Computed values

At the r2SCAN level, a (110) slab of AgCuIn₂Bi₂ (space group F222) (9.7 Å thick film) shows an E_surf of 0.33 J/m2.
At the PBEsol level, a (100) slab of Y₅AsSb₄ (space group I4/mmm) (4.3 Å thick film) shows an ionization energy of 4.22 eV.